First-principles data

Calculations on Sr(N₃)₂ (strontium diazide) (space group Fddd) with a search for surface states (r2SCAN) yield a theoretical intrusion of empty surface bands into the bulk gap of 0.00 eV, a theoretical intrusion of filled surface bands into the bulk gap of 0.21 eV and a theoretical total extent of surface states into the band gap of 0.21 eV.

With r2SCAN+rVV10, we obtain for NbCd₇Sn₈Sb₈As₈ (space group P1) a modulus of elasticity in shear of 19 GPa and a tensile modulus of 50 GPa.

Calculations on the (102) surface of BaAgTeF (space group P4/nmm) with r2SCAN+rVV10 yield a surface energy σ of 0.51 J m⁻².

With DFT-HSE06, we obtain for Zn3O(SO4)2 (space group Cmcm) an optical permittivity ε_opt of 2.66, a frequency of the lowest-lying optic mode at the zone centre of 17 1/cm and a max. Gamma-point phonon frequency (incl. LO/TO splitting) of 1325 1/cm.

With DFT-r2SCAN, we obtain for a (001)-oriented surface of Ru-Ir compound Ru₅Ir₃ (space group Pmm2) a surface energy σ of 2.74 J m⁻².

Calculations on Cu₃VSe₄ (copper vanadium selenide) (space group P-43m) with a search for surface states (r2SCAN) yield a theoretical intrusion of empty surface bands into the bulk gap of 0.19 eV, a theoretical intrusion of filled surface bands into the bulk gap of 0.00 eV and a theoretical total extent of surface states into the band gap of 0.19 eV.

With DFT-r2SCAN, we obtain for the (10-10) surface of V5Si3B (space group P63/mcm) a work function Φ of 4.74 eV.

With HSE06, as a correction to r2SCAN, we obtain for a (001)-oriented surface of calcium molybdenum oxide (Ca₃MoO₆) (space group P2₁/c) (against: SiC) (remark: from the mean of two faces 0.9 eV apart; about 0.8 eV more on a face of like energy) an ionization energy (HSE06) of 6.50 eV and a depth of the HSE06 conduction band minimum below the vacuum level of 2.70 eV.

Calculations on a (100)-oriented surface of cadmium bismuth antimonide (CdBiSb) (space group P1) with r2SCAN+rVV10 yield a surface energy σ of 0.46 J m⁻².

Calculations on stannite-type Cu₂CdGeTe₄ with DFT-PBEsol yield a ΔEf of -0.13 eV/atom.

Calculations on a (0001)-oriented surface of titanium nitride (Ti₃N₂) (space group P-3m1) with DFT-r2SCAN (remark: on (0001), next to Ti) yield a r2SCAN NH₃* dissociation barrier of 0.28 eV, a r2SCAN saddle-point energy for NH₃ dissociation of -0.579 eV and an E_ads(dissociated NH₃, adjacent fragments, r2SCAN) of -3.02 eV.

With DFT-PBEsol, we obtain for barium lanthanum telluride (BaLa₃Te₄) (space group Cmmm) an incompressibility of 53 GPa.

Calculations on Sr₄GeN₄ (space group C2/c) with DFT-r2SCAN yield a ΔEf of -0.76 eV/atom.

With r2SCAN, quasi-harmonic to first order, we obtain for tantalum zinc boride (Ta₄ZnB) (space group P4/mcc) an average linear CTE at 300 K (r2SCAN) of 6.3 10⁻⁶/K, an average linear thermal expansion coefficient from 300 to 1000 K calculated with r2SCAN of 6.8 10⁻⁶/K, a Grüneisen γ (300 K, r²SCAN) of 1.59 and a (∂P/∂T)_V at 300 K (r2SCAN) of 3.99 MPa/K.

With DFT-r2SCAN, we obtain for calcium rhodium oxide (CaRh₂O₄) (space group Pnma) (face: (1 0 0), rich: O) a surface energy of the most stable (100) termination in the O-rich limit of 1.19 J m⁻².

With the study of doping limits (r2SCAN, against HSE06's band edges), we obtain for silver indium gallium selenide (Ag₂InGaSe₄) (space group I-4) an E_pin(p-type) − E_VBM of -0.02 eV and an E_CBM − E_pin for n-type doping of -0.034 eV.

Calculations on MoS₂ (moly disulfide) (space group P6₃/mmc) with HSE06+D3 yield a theoretical Eg (direct) of 2.27 eV, a theoretical band-gap energy (incl. SOC) of 1.22 eV, a density ρ of 5.33 g/cm^3 and an energy relative to competing phases of -258 meV atom⁻¹. Experiment gives it a density of 4.9982 g/cm³ (molybdenite, 299 K, X-ray diffraction).

Calculations on a neutral Au vacancy in GdAuZn2 (space group Cmcm) (Au-rich) with DFT-PBEsol yield an E_form of 2.21 eV.

With DFT-r2SCAN, we obtain for Na5ICl4 (space group R-3m) a density ρ of 2.62 g/cm^3, an energy relative to competing phases of 24 meV atom⁻¹ and a cohesive energy of the solid of 3.13 eV/atom.

With DFT-HSE06, we obtain for cubic double perovskite PMW an n-type Fermi surface complexity factor Nv*K* from HSE06 of 3.6, a HSE06 electron effective mass along the lightest direction of 0.72 mₑ, a largest principal electron effective mass (HSE06) of 0.72 mₑ, a HSE06 minimum direct CB1–CB2 splitting near the CBM of 0.00 eV, an assured Nv*K* for electrons (HSE06) of 1.9 and an assured electron density-of-states effective mass (HSE06) of 0.71 mₑ.

Calculations on Cu₃Ga₃Te₄Se₂ (space group C2) with DFT-HSE06 yield a theoretical Eg (direct) of 1.25 eV and a theoretical band-gap energy (incl. SOC) of 1.06 eV.

Calculations on the Ca-La-Hg compound Ca₂LaHg₃ (space group Cmmm) with DFT-r2SCAN yield a total magnetic moment per atom of 0.00 μB/atom.

With DFT-r2SCAN, we obtain for the Hf-Nb-Al compound Hf₃Nb₂Al₃ (space group P6₃/mcm) a theoretical bandgap of 0.00 eV.

Calculations on a (11-20)-oriented surface of NaGeN (space group P6₃mc) with r2SCAN+rVV10 yield an ionization energy of 3.21 eV.

Calculations on iron cobalt silicide (Fe₂Co₃Si) (space group P-3m1) (elements: metals) with DFT-r2SCAN yield a minimum site-exchange energy of two unlike atoms of 0.32 eV.

Calculations on Th2Ru12As7 (space group P-6) with DFT-r2SCAN yield a density ρ of 11.05 g/cm^3, an energy relative to competing phases of 10 meV atom⁻¹, a cohesive energy of the solid of 5.61 eV/atom and a DOS(EF) of 0.23 per eV per atom.

With DFT-HSE06, we obtain for strontium tin niobium oxide (Sr₂₃SnNb₄O₃₂) (space group Cm) (remark: the magnetic order is undecided) a total magnetic moment per atom of 0.00 μB/atom.

Calculations on potassium gallium sulfide (K₃GaS₃) (space group P2₁/c) with DFT-HSE06 yield a ΔEf of -1.24 eV/atom.

Calculations on a (100)-oriented surface of iron cobalt silicide (Fe₆CoSi) (space group P4/mmm) with DFT-r2SCAN yield a r²SCAN adsorption energy E_ads of molecularly adsorbed NH₃ of -0.90 eV.

With r2SCAN+rVV10, we obtain for the (11-1) surface of Ag2HgSnTe3S (space group Cm) a surface energy σ of 0.40 J m⁻².

Calculations on CaSiP₂ (space group P4₁2₁2) (gap: HSE06, wavelength: 589, thickness: 500) with an independent-particle absorption spectrum (r2SCAN, shifted to HSE06's gap) yield a theoretical absorption onset offset E_onset − Eg of 0.59 eV, a real part of the complex refractive index at 589 nm of 3.28 and a birefringence value (Δn) at λ = 589 nm of 0.029.

Calculations on NaLaTi₂O₆ (sodium lanthanum titanate) (space group R3) with DFT-r2SCAN yield a ΔEf of -3.31 eV/atom.